Computed values

Within rev-vdW-DF2, Be3As2 (space group Ia-3) (no spin) is found to have an E_f of -0.09 eV atom⁻¹.
Within r²SCAN, the V3Ru4Si (02-21) surface (space group R-3m) is found to have an electron work function of 4.24 eV.
Within r²SCAN, Ba3Hf2Se7 (space group I4/mmm) is found to have a ρ of 6.08 g/cm^3, a formation energy ΔE_cp relative to the most competing phases of 43 meV/atom and a cohesive energy E_c of 5.01 eV atom⁻¹.
the Ti3Rh2Cd3 (10-10) surface (space group P-62m) was studied in RPA, on RPBE's structures, where its CO adsorption energy (RPA) equals -1.83 eV.
Li2Nb4O11 (space group C2/c) was studied in an optimally tuned hybrid (PBE-based), where its tuned percentage of short-range HF exchange equals 22.0 % and its Wannier function spread (tuning orbital) equals 1.18 Å².
Within r²SCAN, the Ba7Sn(BO3)6 (3-2-12) surface (space group R-3) is found to have a surface formation energy of 0.81 J/m^2.
hexagonal InGaO3 was studied in r2SCAN+rVV10, averaged at 300 K, where its mean hole effective mass m_h* equals 2.60 mₑ.
An isolated Cu impurity in V2B3 (space group Cmcm) was studied in r²SCAN, where its ΔH_sol(Cu) equals 1.53 eV, its copper solution energy E_sol at saturation equals 1.53 eV, its lattice volume change per dissolved copper atom equals 0.2 Å^3 and its solution enthalpy difference (at saturation minus from the element) equals 0.00 eV.
Within r²SCAN, Co5O8 (space group C2/m) is found to have a V/N of 9.5 Å^3/atom.
MgHfCl6 (space group P-31c) was studied in r2SCAN+U, scaled to measurement, where its r2SCAN+U-derived photon energy of Mn(II) emission equals 1.86 eV.
CdZn4Te5 (space group I-4) was studied in r²SCAN, where its ion-clamped dielectric constant (r²SCAN) equals 7.79.
YAlSe3 (space group Pm) was studied in rev-vdW-DF2, where its E_f equals -1.38 eV atom⁻¹.
Zn8Ge7SiTe8O48 (space group P312) was studied in r2SCANh, where its theoretical E_g equals 3.89 eV.
Within r²SCAN, the tetragonal Ho2Ge2O7 (001) surface is found to have a surface formation energy of 1.21 J/m^2.
Within r2SCAN+rVV10, averaged at 300 K, ilmenite-type ZnTiO3 (space group R-3) is found to have a mean hole effective mass m_h* of 1.74 mₑ.
Within r2SCAN0, Zn8GaTi7F48 (space group R-3) is found to have a theoretical E_g of 1.15 eV.